First-principles data

Sb5ScU3 (No. 193) / r²SCAN+rVV10 / mean Bader charge on uranium atoms 1.40 e / mean Bader charge on scandium atoms 1.45 e / mean Bader charge on antimony atoms -1.13 e
Ag2YZn5 (No. 71) / r²SCAN / mean Bader charge on yttrium atoms 1.70 e / mean Bader charge on silver atoms -0.70 e / mean Bader charge on zinc atoms -0.06 e
Sn2P3O10 (P21/m) / r²SCAN / mean Bader charge on tin atoms 1.82 e / mean Bader charge on phosphorus atoms 3.89 e / mean Bader charge on oxygen atoms -1.53 e
Rh12Si7Y2 (No. 147) / r²SCAN / mean Bader charge on yttrium atoms 1.82 e / mean Bader charge on rhodium atoms -0.76 e / mean Bader charge on silicon atoms 0.79 e